First-principles data

With HSE06 on r2SCAN+rVV10 geometries, we obtain for antipolar o-Hf0.5Zr0.5O2 (Pbca) with 12.5% of cation sites occupied by Sc and 12.5% by Ta (fully relaxed Hf12Zr12Sc4Ta4O64 supercell, one special quasi-random structure) (remark: not checked against measurements) a total energy relative to the ferroelectric orthorhombic phase (Pca21) of -9.9 meV per formula unit. Calculations on the reaction HF(g) → HF(surface, split or whole) on initially clean, siloxane-terminated α-quartz SiO2(0001) surface after adsorption of 1.4 HF molecules per nm² (1.44 nm^2 surface supercell) with rev-vdW-DF2//r2SCAN+rVV10 (remark: not checked against measurements; a rebuilt layer, which a real surface needn't reach) yield a mean differential reaction energy over the range from zero to this coverage of -1.32 eV and an incremental reaction energy, averaged from 0.7 per nm² up to this coverage of -1.30 eV. Calculations on an isolated Nb⁰–W⁰ atom pair (state: lowest found, energy reference: free atoms) with scalar-relativistic Hartree-Fock (remark: not checked against measurements; lacks spin-orbit coupling, which matters here) yield a V(r = 1.8 Å) of 4.776 eV and a V(r = 2 Å) of 2.203 eV. Calculations on an isolated La⁰–Tl⁰ atom pair (state: lowest found, energy reference: free atoms) with scalar-relativistic LDA (remark: not checked against measurements; lacks spin-orbit coupling, which matters here) yield a V(r = 2 Å) of 5.777 eV, a V(r = 2.2 Å) of 1.564 eV, a V(r = 2.4 Å) of -0.484 eV, a V(r = 2.6 Å) of -1.453 eV and a V(r = 2.8 Å) of -1.936 eV. With DFT-r2SCAN, we obtain for an O atom (bonded to 1 In, 1 Ga and 1 Zn; to 2 In, 1 Ga and 1 Zn without the defect; 2.86 Å from the defect) at interstitial H (charge -1; as a hydroxyl; nearest metals Ga at 2.4 Å, Zn at 2.5 Å, In at 3.1 Å, Ga at 3.4 Å and Zn at 3.6 Å) in low-density amorphous InGaZnO4 (5.53 g/cm³) (remark: not checked against measurements; a learned potential made the glass; metals trap two of the electrons, and in HSE06 such forms are almost never as stable as charge +1; includes a lasting rearrangement of the glass; without the cell's charged background, about 0.2 eV higher per unit of positive charge; with the core hole its sign may differ) a ΔE_B(O 1s, initial state) with respect to the pristine-film O average of 0.02 eV and a defect-induced initial-state shift in the O 1s binding energy of the same atom of -0.31 eV. Calculations on polar orthorhombic Hf0.5Zr0.5O2 (space group 29) with cation-site Mg at 3.12% and compensating O vacancies on 1.56% of the O sublattice ((111) epitaxial film, biaxial strain of +2%, alloy modelled by one Zr16Hf15MgO63 SQS, spatially uniform switching via a tetragonal structure) with DFT (LDA) (remark: not checked against measurements) yield a polarisation switching barrier of 29.1 meV per formula unit, an energy of the switched state referenced to the as-built state, dopants staying on the same sites of 4.7 meV per formula unit and a spontaneous polarization P_s (half the switched charge along c) of 47.1 μC/cm2. With DFT-r2SCAN, we obtain for a Zn atom (bonded to 4 O; 2.99 Å from the defect) at interstitial H (charge -1; as H on metal; nearest metals Zn at 1.7 Å, Zn at 1.7 Å, Ga at 2.5 Å, Zn at 3.0 Å and Ga at 3.2 Å) in amorphous indium gallium zinc oxide with an atomic ratio of In:Ga:Zn = 1:1:2 (remark: not checked against measurements; a learned potential made the glass; usually not the lowest form at this charge; without the cell's charged background, about 0.2 eV higher per unit of positive charge; with the core hole its sign may differ) a ΔE_B(Zn 1s, initial state) with respect to the pristine-film Zn average of -0.05 eV and a defect-induced initial-state shift in the Zn 1s binding energy of the same atom of 0.00 eV. Calculations on thermal ALD of Ru on Ru(10-15) from Ru(acac)2(CO)2, then SiH4 (doses: 10 Pa for 2 s then 100 Pa for 10 s, with 5 s purges, acac: acetylacetonate) with a mean-field microkinetic model on rev-vdW-DF2 (worse than guessing on published processes) (remark: this model missed its lab check; every site acts as a step edge in the model; the precursor already loosens a ligand as it lands; the model has no sink for the precursor's carbon, so any that stays limits growth; saturation is unsure, as dense layers rebuild the surface; no growth of Ru, with solid SiO2 favoured; that may be false, as this functional puts deposition too far uphill) yield a net areal density of Ru atoms added per cycle at 100 °C of 0.00 atoms/nm². With r2SCAN+rVV10, we obtain for the band of the O-H stretch of weakly hydrogen-bonded OH bonded to two Al (mixed with the O-H stretch of hydrogen-bonded OH bonded to two Al; one mode per cell) at the reacting site before the step O-H* + O-MoF5* → (O)2MoF4* + HF (earlier: MoF6 binds at O-H and loses F as HF) on hydroxylated α-Al2O3(0001), with 15.3 bridging OH per nm² (1.4 nm² cell) (remark: such values missed their lab check in r2SCAN+rVV10; rough for a hydrogen-bonded group) an anharmonic frequency (Morse estimate) of 3606 cm-1. Calculations on an intact N2 molecule in the interstitial space of amorphous In–Ga–Zn oxide (In/Ga/Zn = 1/2/1) (relative to N2 gas with E_F at the conduction band minimum, for a void-adjacent site whose q = 0 configuration is molecular N2 with neither N metal-bound) with HISS (remark: a learned potential made the glass; not checked against measurements; without dispersion; one site in one model) yield a defect formation energy, q = 0 of 1.22 eV. Calculations on cubic perovskite ScRh3B (cell and coordinates from the r²SCAN meta-GGA) with LAK + Boltzmann transport with a constant relaxation time (remark: the same calculation in r2SCAN missed its lab check on Hall coefficients for a constant mean free path) yield an ordinary R_H (295 K, B → 0) of 2.56 ×10⁻¹⁰ m³/C. With PBE0-D3(BJ), we obtain for the gas-phase reaction WO2Br2 + SiH4 → WO2HBr + SiH3Br a modulus of the imaginary harmonic frequency of the transition structure of 267 cm-1, a r‡(Si···H), breaking of 1.697 Å, a r‡(W···Br), breaking of 2.641 Å, a d_TS(W-H), forming bond of 1.805 Å and a d_TS(Br-Si), forming bond of 2.568 Å.